Calculated properties

thermal atomic layer deposition of Ru on Ru(0001) using Ru(hfac)2(CO)2 followed by (CH3)3CNH2, doses: 10 Pa for 2 s then 100 Pa for 10 s, with 5 s purges, hfac: hexafluoroacetylacetonate by a mean-field microkinetic model on r2SCAN+rVV10//rev-vdW-DF2 (worse than guessing on published processes) (remark: this model missed its lab check; the model has no sink for the precursor's carbon, so any that stays limits growth; no growth of Ru, with solid C favoured; that may be false, as this functional puts deposition too far uphill) → net Ru growth per cycle (100 °C) 0.00 atoms/nm², net Ru growth per cycle (200 °C) 0.00 atoms/nm², net Ru growth per cycle (300 °C) 0.00 atoms/nm², net Ru growth per cycle (400 °C) 0.00 atoms/nm²